Simulation summary

Calculations on neutral interstitial N in hexagonal BN (#187) (cell size N_atoms = 36) with DFT-PBE yield a net spin magnetization integrated over the cell of 0.999 Bohr magnetons and a largest local magnetic moment (spin contribution) of 0.202 Bohr magnetons.
Calculations on Au substituting for Zn (site 1 of 2) in rhombohedral CdZn2In2O6 (#160) (site fraction 1/8) with PBEsol+D3(BJ) (remark: doubtful: the moment doesn't fit the electron count, so bands are partly filled on this k-mesh) yield a net spin magnetization integrated over the cell of 0.556 Bohr magnetons and a largest local magnetic moment (spin contribution) of 0.235 Bohr magnetons.
With DFT-PBE, we obtain for Co substituting for Mn in monoclinic NaMnO2 (#13) (site fraction 1/8) a net spin magnetization integrated over the cell of 2 Bohr magnetons and a largest local magnetic moment (spin contribution) of 3.052 Bohr magnetons.
With HSEsol, we obtain for a neutral Sb vacancy (site 1 of 3) in BiSb3Te6 (Cm) (30-atom cell) (remark: doubtful) a net spin magnetization integrated over the cell of 0.493 Bohr magnetons and a largest local magnetic moment (spin contribution) of 0.038 Bohr magnetons.
Calculations on Fe substituting for Si in monoclinic ordered MgGe0.5Si0.5N2 (#4) (site fraction 1/4) with DFT-PBEsol yield a net spin magnetization integrated over the cell of 4 Bohr magnetons and a largest local magnetic moment (spin contribution) of 2.973 Bohr magnetons.
With PBE+D3, we obtain for neutral interstitial H in hexagonal CaFCl (#194) (cell size N_atoms = 24) a net spin magnetization integrated over the cell of 1 Bohr magnetons and a largest local magnetic moment (spin contribution) of 0.539 Bohr magnetons.
Calculations on a neutral vacant Sb site in AlSb (cell size N_atoms = 32) with DFT-PBE (remark: doubtful) yield a net spin magnetization integrated over the cell of 0.499 Bohr magnetons and a largest local magnetic moment (spin contribution) of 0.019 Bohr magnetons.
With DFT-r2SCAN, we obtain for a neutral vacant Sr site in orthorhombic SrCaSi (#62) (cell size N_atoms = 24) a net spin magnetization integrated over the cell of 1.92 Bohr magnetons and a largest local magnetic moment (spin contribution) of 0.168 Bohr magnetons.
With DFT-r2SCAN, we obtain for vanadium substituting for Cd in tetragonal ordered CdTe0.5Se0.5 (#115) (site fraction 1/16) a net spin magnetization integrated over the cell of 3 Bohr magnetons and a largest local magnetic moment (spin contribution) of 2.435 Bohr magnetons.
Calculations on Si substituting for N (site 1 of 3) in monoclinic Al4N3P (#6) (biaxially strained by +1.5% in the ordered crystal's own (001) plane, 1 out of 12) with HSEsol (remark: doubtful) yield a net spin magnetization integrated over the cell of 0.500 Bohr magnetons and a largest local magnetic moment (spin contribution) of 0.089 Bohr magnetons.
With DFT-PBE, we obtain for neutral interstitial Ga in orthorhombic ordered Ga0.75Al0.25P (#25) (cell size N_atoms = 32) (remark: doubtful) a net spin magnetization integrated over the cell of 0.000 Bohr magnetons and a largest local magnetic moment (spin contribution) of 0.000 Bohr magnetons.
With DFT-HSE06, we obtain for a neutral vacant As site in monoclinic In3P2As (#8) (cell size N_atoms = 30) (remark: doubtful) a net spin magnetization integrated over the cell of 1 Bohr magnetons.
With PBEsol+D3(BJ), we obtain for Mg substituting for Ga in rhombohedral Zn3GaAlO6 (#160) (site fraction 1/4) (remark: doubtful) a net spin magnetization integrated over the cell of 0.255 Bohr magnetons and a largest local magnetic moment (spin contribution) of 0.051 Bohr magnetons.
With vdW-DF, we obtain for a neutral Mg vacancy (site 1 of 3) in MgCdSSe (Pmm2) (24-atom cell) (remark: doubtful: the moment doesn't fit the electron count, so bands are partly filled on this k-mesh) a net spin magnetization integrated over the cell of 1.224 Bohr magnetons and a largest local magnetic moment (spin contribution) of 0.260 Bohr magnetons.
Calculations on a neutral vacant Mg site in cubic ordered Mg0.75Zn0.25O (#221) (cell size N_atoms = 32) with DFT-PBEsol (remark: doubtful: the moment doesn't fit the electron count, so bands are partly filled on this k-mesh) yield a net spin magnetization integrated over the cell of 0.714 Bohr magnetons and a largest local magnetic moment (spin contribution) of 0.044 Bohr magnetons.
Calculations on a neutral vacant Te site (site 2 of 4) in a sheet of Sb4AsTe4Br (cell size N_atoms = 20) with DFT-r2SCAN (remark: doubtful) yield a net spin magnetization integrated over the cell of 0.176 Bohr magnetons and a largest local magnetic moment (spin contribution) of 0.049 Bohr magnetons.
With DFT-PBE, we obtain for neutral interstitial Ge in hexagonal FeGe (#191) (cell size N_atoms = 36) (remark: doubtful) a net spin magnetization integrated over the cell of 23.58 Bohr magnetons.
With PBE+D3(BJ), we obtain for a neutral vacant Ti site in trigonal TiSn2SSe5 (#156) (cell size N_atoms = 36) (remark: doubtful: the moment doesn't fit the electron count, so bands are partly filled on this k-mesh) a net spin magnetization integrated over the cell of 0.667 Bohr magnetons and a largest local magnetic moment (spin contribution) of 0.076 Bohr magnetons.
With PBE+D3(BJ), we obtain for a neutral Rb vacancy in rock-salt RbH (Fm-3m) (32-atom cell) a net spin magnetization integrated over the cell of 0.972 Bohr magnetons and a largest local magnetic moment (spin contribution) of 0.101 Bohr magnetons.
Calculations on Sn substituting for As (next to 1 Al and 3 In) in rhombohedral ordered In0.5Al0.5As (#160) (25% Sn-doped) with DFT-PBEsol (remark: doubtful) yield a net spin magnetization integrated over the cell of 0.253 Bohr magnetons and a largest local magnetic moment (spin contribution) of 0.151 Bohr magnetons.
With PBE+U, we obtain for Sb substituting for Co in Cu2CoSnS4 (I-42m) (1 in 4) (remark: doubtful: the moment doesn't fit the electron count, so bands are partly filled on this k-mesh) a net spin magnetization integrated over the cell of 2.631 Bohr magnetons and a largest local magnetic moment (spin contribution) of 2.580 Bohr magnetons.
With DFT-PBE, we obtain for As substituting for S (7-fold site) in orthorhombic Cs2S3 (#36) (8.33% As-doped) a net spin magnetization integrated over the cell of 1 Bohr magnetons and a largest local magnetic moment (spin contribution) of 0.698 Bohr magnetons.
Calculations on a neutral vacant Si site (site 2 of 5) in orthorhombic GeSi5 (#36) (cell size N_atoms = 36) with DFT-PBEsol (remark: doubtful: the moment doesn't fit the electron count, so bands are partly filled on this k-mesh) yield a net spin magnetization integrated over the cell of 0.704 Bohr magnetons and a largest local magnetic moment (spin contribution) of 0.150 Bohr magnetons.
With vdW-DF-cx, we obtain for Br substituting for S (3-fold site) in monoclinic Sb2S3 (#12) (site fraction 1/18) (remark: doubtful) a net spin magnetization integrated over the cell of 0.385 Bohr magnetons and a largest local magnetic moment (spin contribution) of 0.140 Bohr magnetons.